First-principles data

Ca2Ni4InSb3 (C222), La substituting for Ca, 1 in 6 by DFT (LDA) => electronic DOS in a window of about ±0.4 eV centered on the Fermi energy 0.571 states/eV per atom
Ge4Si5C3 (P3m1), V_Si⁰ center (site 4 of 5), 48 atoms per supercell by DFT-r2SCAN => electronic DOS in a window of about ±0.4 eV centered on the Fermi energy 0.126 states/eV per atom
Mn4MoV (F-43m), Vac_V⁰ center, 24 atoms per supercell by DFT-HSE06 => electronic DOS in a window of about ±0.4 eV centered on the Fermi energy 0.819 states/eV per atom
Sc4GeN3 (P63/mmc), Sn_Ge center, dopant: Sn, 16.7% by r²SCAN+SOC => electronic DOS in a window of about ±0.4 eV centered on the Fermi energy 0.188 states/eV per atom
rutile iridium dioxide, Mn_Ir center, 1/8 substitution by DFT-HSE06 (remark: doubtful: the cells may be in different spin or electronic states, so their differences needn't come from the stated change) => electronic DOS in a window of about ±0.4 eV centered on the Fermi energy 0.113 states/eV per atom
TaVFe2P2 (Pmn21) by AM05 => electronic DOS in a window of about ±0.4 eV centered on the Fermi energy 0.641 states/eV per atom
In12La3Ca (P4/mmm), In_i⁰ center, 32 atoms per supercell by DFT-r2SCAN => electronic DOS in a window of about ±0.4 eV centered on the Fermi energy 0.449 states/eV per atom
ZnAg4Mg2Ba (R-3m), Ba_i⁰ center, 32 atoms per supercell by SCAN+rVV10 => electronic DOS in a window of about ±0.4 eV centered on the Fermi energy 0.409 states/eV per atom
Nb3TaZr4N8 (Amm2), S_N center (next to 3 Nb, 1 Ta and 2 Zr), 1/16 substitution by DFT-HSE06 => electronic DOS in a window of about ±0.4 eV centered on the Fermi energy 0.314 states/eV per atom
Al2MoZr3N2 (P3m1), Bi_Zr center (site 1 of 3), 1/12 substitution by r²SCAN+SOC => electronic DOS in a window of about ±0.4 eV centered on the Fermi energy 0.399 states/eV per atom
Nb6Si5 (C2/c), Zr_Nb center (8-fold site), 1/24 substitution by DFT-r2SCAN => electronic DOS in a window of about ±0.4 eV centered on the Fermi energy 0.492 states/eV per atom
rock salt neptunium phosphide, Se_P center, dopant: Se, 6.25% by BEEF-vdW => electronic DOS in a window of about ±0.4 eV centered on the Fermi energy 2.453 states/eV per atom, degree of spin polarisation around E_F 87.28 %, total spin moment per cell 61.16 μ_B, maximum site-projected spin moment 3.676 μ_B
In2NiPd9 (P4/mmm) by HISS => electronic DOS in a window of about ±0.4 eV centered on the Fermi energy 0.352 states/eV per atom
Zr5Hf3N8 (R-3m), C_N center (next to 3 Hf and 3 Zr), 1/16 substitution by r²SCAN+SOC => electronic DOS in a window of about ±0.4 eV centered on the Fermi energy 0.297 states/eV per atom
WIr7 (Fm-3m), neutral W vacancy, 32-atom cell by DFT-r2SCAN => electronic DOS in a window of about ±0.4 eV centered on the Fermi energy 0.764 states/eV per atom
C15 TaV2 (Fd-3m), Zr substituting for Ta, 1 in 8 by DFT-PBEsol => electronic DOS in a window of about ±0.4 eV centered on the Fermi energy 1.338 states/eV per atom
RuMgO4 (P21/c) by DFT (LDA) => electronic DOS in a window of about ±0.4 eV centered on the Fermi energy 0.652 states/eV per atom
Au3Ni2Ti3 (P-62m), Hg_Au center, 1/9 substitution by SG4 => electronic DOS in a window of about ±0.4 eV centered on the Fermi energy 0.946 states/eV per atom
Pd4MgBa2Sb3 (P-4m2), B_i⁰ center, 30 atoms per supercell by optB88-vdW => electronic DOS in a window of about ±0.4 eV centered on the Fermi energy 0.418 states/eV per atom
Sn3GaCu4Sr2 (P-4m2) by rev-vdW-DF2 => electronic DOS in a window of about ±0.4 eV centered on the Fermi energy 0.424 states/eV per atom
CoV3Hf2 (R-3m), B_i⁰ center, 24 atoms per supercell by MS0 => electronic DOS in a window of about ±0.4 eV centered on the Fermi energy 0.931 states/eV per atom
rock salt zinc(II) selenide by optB88-vdW => electronic DOS in a window of about ±0.4 eV centered on the Fermi energy 0.401 states/eV per atom
VTi7Si8 (Pmmm) by r²SCAN-L => electronic DOS in a window of about ±0.4 eV centered on the Fermi energy 0.617 states/eV per atom
NbHf4N4 (I4/m), N_i⁰ center, 36 atoms per supercell by DFT-PBEsol => electronic DOS in a window of about ±0.4 eV centered on the Fermi energy 0.317 states/eV per atom